Compound & Space group & Theory & Longitudinal wave velocity of the polycrystalline aggregate [km s⁻¹] & v$_{t}$ (polycrystal) [km s⁻¹] & θ$_{D}$^el [K] \\
\hline
MgMo5Te8 & F-43m & GGA-PBEsol & 3.931 & 1.427 & 162.8 \\
ScAuPd4 & F-43m & GGA-PBEsol & 4.772 & 2.443 & 322.0 \\